First-principles data

formula & symmetry & system & functional & remark & result \\
\hline
monoclinic ZrO2 & P21/c & Sr on Zr's site next to interstitial F, charge -3 & r²SCAN & such values missed their lab check, which had only other elements & initial-state Zr 3d binding-energy shift from the perfect crystal (one atom 2.8 Å from the defect's centre) -0.56 eV; initial-state Zr 3d binding-energy shift from the perfect crystal (one atom 3.2 Å from the defect's centre) -0.29 eV; initial-state Zr 3d binding-energy shift from the perfect crystal (one atom 3.8 Å from the defect's centre) -0.41 eV \\
Si₀.₇₅Ge₀.₂₅(001) channel strained to Si with HfO₂/SiO₂ as gate dielectric & - & Si atom (bonded to 2 O at 1.61 to 1.89 Å, 1 S at 2.06 Å and 1 Si at 2.35 Å; bonded to the added S; at the Si0.75Ge0.25/SiO2 interface at the channel's upper face) at a Si dangling bond (backed by one Ge, one O and one Si) with added S (charge +1; at the Si0.75Ge0.25/SiO2 interface at the channel's upper face) in a stack & r²SCAN ΔSCF on HSE06 geometries & atoms' shifts narrowly missed their lab check; one small model of the interface; the alloy is an ordered stand-in; the defect has rebonded away from its first site; the frozen core made Si's shifts 12% too large in test molecules & core-level Si 2p binding-energy shift (relative to the same atom without the defect) 1.78 eV \\
interstitial Bi in amorphous Ni₅₀Zr₅₀ & - & atom relaxed after insertion at the largest voids, unweighted mean over sites & RPBE on r²SCAN geometries & the same calculation in r2SCAN missed its lab check; a learned potential made the glass; single hops understate the barrier to diffusion & barrier of the easiest single hop 1.15 eV \\
H₂O adsorbed on the Ru(0001) surface precovered with 2.0 × 10^14 CH₂CHCHCH₂/cm² & - & periodic surface cell of 1.02 square nanometres & rev-vdW-DF2 & - & net Bader charge on the adsorbate -0.02 e; work function change on adsorption -0.10 eV; highest harmonic wavenumber of the adsorbate 3504 cm-1 \\